First-principles data

P on Si's site near the interface of SiO2 on the polar faces of 4H-SiC, 1.4 Å into the 4H-SiC from interface 2, the C face, (000-1), of 4H-SiC against SiO2, at a site bonded to 4 C; HSE06 (remark: one site in one model; one charge is only metastable; this method missed its lab check); E$_t$ − E$_v$ (+1/-1), 4H-SiC 3.93 eV; +1/-1 transition level below the CBM of 4H-SiC -0.80 eV; thermodynamic charge-state transition energy (+1/-1) measured from the valence band top of amorphous SiO$_2$ 6.30 eV; E$_{CBM}$(a-SiO$_2$) − ε(+1/-1) 1.17 eV
C interstitial near the Al$_2$O$_3$/4H-SiC(0001) interface, 0.7 Å into the amorphous Al2O3 from interface 1, the Si face, (0001), of 4H-SiC against Al2O3, bonded to 1 C + 3 Si at charge +2, bonded to 4 Si at charge -2; r2SCAN (remark: one site in one model; includes a wider rearrangement of the stack; the defect moves or rebonds away from this site; not converged with the cell's size; its depth differs with its charge; the same calculation in HSE06 missed its lab check); E$_t$ − E$_v$ (+2/-2), 4H-SiC 1.28 eV